DFT results

Crystal  Symmetry  Method  Result
TaV2O6  P1  r²SCAN+U  second-order elastic constant C11 281 GPa; second-order elastic constant C12 103 GPa; second-order elastic constant C13 108 GPa; second-order elastic constant C22 227 GPa; second-order elastic constant C23 108 GPa; second-order elastic constant C33 312 GPa
Sr3Au5  Cmcm  r2SCAN  second-order elastic constant C44 19.8 GPa; second-order elastic constant C55 23.9 GPa; second-order elastic constant C66 19.7 GPa
TiAl3-type Pd3In  -  r2SCAN  second-order elastic constant C11 208 GPa; second-order elastic constant C12 122 GPa; second-order elastic constant C13 149 GPa; second-order elastic constant C33 190 GPa; second-order elastic constant C44 79.2 GPa; second-order elastic constant C66 53.6 GPa
BiAuOS  C2/m  r2SCAN  second-order elastic constant C11 114 GPa; second-order elastic constant C12 14.8 GPa; second-order elastic constant C13 27.9 GPa; second-order elastic constant C22 116 GPa; second-order elastic constant C23 61.3 GPa; second-order elastic constant C33 107 GPa
Cr2TiTe4  C2/m  r²SCAN+rVV10  second-order elastic constant C44 41.0 GPa; second-order elastic constant C55 34.7 GPa; second-order elastic constant C66 38.6 GPa; second-order elastic constant C15 -7.3 GPa; second-order elastic constant C25 5.7 GPa; second-order elastic constant C35 9.8 GPa
SrRh2O6  P-31m  r2SCAN  second-order elastic constant C11 202 GPa; second-order elastic constant C12 110 GPa; second-order elastic constant C13 67.3 GPa; second-order elastic constant C33 106 GPa; second-order elastic constant C44 41.0 GPa; second-order elastic constant C15 14.1 GPa
AgZn5  P-62m  r2SCAN  second-order elastic constant C11 171 GPa; second-order elastic constant C12 56.4 GPa; second-order elastic constant C13 68.3 GPa; second-order elastic constant C33 183 GPa; second-order elastic constant C44 60.2 GPa
GaTi4N2S  P-6m2  r2SCAN  second-order elastic constant C11 312 GPa; second-order elastic constant C12 94.3 GPa; second-order elastic constant C13 111 GPa; second-order elastic constant C33 329 GPa; second-order elastic constant C44 138 GPa
Y3CoAg  P-1  r2SCAN  second-order elastic constant C44 17.6 GPa; second-order elastic constant C55 14.5 GPa; second-order elastic constant C66 29.6 GPa; second-order elastic constant C14 3.3 GPa; second-order elastic constant C15 8.5 GPa; second-order elastic constant C16 4.1 GPa
V2W3  P-1  r2SCAN  second-order elastic constant C11 409 GPa; second-order elastic constant C12 192 GPa; second-order elastic constant C13 205 GPa; second-order elastic constant C22 404 GPa; second-order elastic constant C23 216 GPa; second-order elastic constant C33 387 GPa
Pd3PtGe4  Pm  r2SCAN  second-order elastic constant C46 -0.9 GPa
Ti8NbMo2  C2/m  r2SCAN  second-order elastic constant C44 38.1 GPa; second-order elastic constant C55 27.9 GPa; second-order elastic constant C66 28.5 GPa; second-order elastic constant C15 -3.9 GPa; second-order elastic constant C25 -4.8 GPa; second-order elastic constant C35 2.8 GPa
C10H8Br2N2Pb  C2/c  r²SCAN+rVV10  second-order elastic constant C11 14.3 GPa; second-order elastic constant C12 7.2 GPa; second-order elastic constant C13 11.3 GPa; second-order elastic constant C22 29.7 GPa; second-order elastic constant C23 9.6 GPa; second-order elastic constant C33 17.3 GPa
SrMg2AuSn  I4mm  r2SCAN  second-order elastic constant C11 88.1 GPa; second-order elastic constant C12 20.2 GPa; second-order elastic constant C13 38.6 GPa; second-order elastic constant C33 85.7 GPa; second-order elastic constant C44 21.4 GPa; second-order elastic constant C66 25.1 GPa
Ba2InO4  I4/mmm  r2SCAN  second-order elastic constant C11 170 GPa; second-order elastic constant C12 50.8 GPa; second-order elastic constant C13 62.3 GPa; second-order elastic constant C33 177 GPa; second-order elastic constant C44 31.5 GPa; second-order elastic constant C66 43.9 GPa
BaSn2O3  C2  r2SCAN  second-order elastic constant C46 2.7 GPa
aluminum selenite  P63/m  r2SCAN  second-order elastic constant C11 58.1 GPa; second-order elastic constant C12 31.0 GPa; second-order elastic constant C13 13.6 GPa; second-order elastic constant C33 185 GPa; second-order elastic constant C44 31.8 GPa
TaMo3  Imma  r2SCAN  second-order elastic constant C11 473 GPa; second-order elastic constant C12 151 GPa; second-order elastic constant C13 149 GPa; second-order elastic constant C22 410 GPa; second-order elastic constant C23 212 GPa; second-order elastic constant C33 409 GPa
Zn13Al3  Amm2  r2SCAN  second-order elastic constant C44 15.9 GPa; second-order elastic constant C55 11.8 GPa; second-order elastic constant C66 2.7 GPa
Nd2Re3B6  C2/c  r2SCAN  second-order elastic constant C46 -10.6 GPa
Y2Fe5B4  Fmmm  r2SCAN  second-order elastic constant C11 316 GPa; second-order elastic constant C12 102 GPa; second-order elastic constant C13 91.8 GPa; second-order elastic constant C22 226 GPa; second-order elastic constant C23 115 GPa; second-order elastic constant C33 299 GPa
Ca2WN3  P-1  r2SCAN  second-order elastic constant C11 131 GPa; second-order elastic constant C12 70.2 GPa; second-order elastic constant C13 53.4 GPa; second-order elastic constant C22 198 GPa; second-order elastic constant C23 71.3 GPa; second-order elastic constant C33 144 GPa
Ba3ZnIn4  Pmmn  r2SCAN  second-order elastic constant C44 3.8 GPa; second-order elastic constant C55 24.1 GPa; second-order elastic constant C66 14.6 GPa
Ti2MnIr2ZnAl2  P-4m2  r2SCAN  second-order elastic constant C11 363 GPa; second-order elastic constant C12 100 GPa; second-order elastic constant C13 153 GPa; second-order elastic constant C33 290 GPa; second-order elastic constant C44 137 GPa; second-order elastic constant C66 82.5 GPa